Calculations on the solid erbium iPr-guanidinate complex Er(iPr-guan)3 (molecular solid crystallizing in P1̄, primitive cell containing 2 formula units) with rev-vdW-DF2 (remark: this method missed its lab check on differences between like compounds; melting and decomposition are ignored; this method overstates metal-organics' vapor pressures, on average over tenfold; this functional's sublimation energies depend on the pseudopotentials) yield a log₁₀(P_sat/Pa) at 25 °C of -7.4, a log₁₀(P_sat/Pa) at 150 °C of 0.2, a log₁₀(P_sat/Pa) at 200 °C of 2.1, a log₁₀(P_sat/Pa) at 250 °C of 3.6 and a solid–vapour equilibrium temperature at 1 Torr of 475 K. With r2SCAN with semicore states, we obtain for a Ga atom (bonded to 5 O at 1.87 to 2.02 Å) in amorphous ternary oxide containing indium and gallium in a mole ratio of 2 to 1 (quenched structure 8, no defects) (remark: such values missed their lab check; a learned potential made the glass) a ⁷¹Ga quadrupole coupling constant (C_Q) of -11.1 MHz.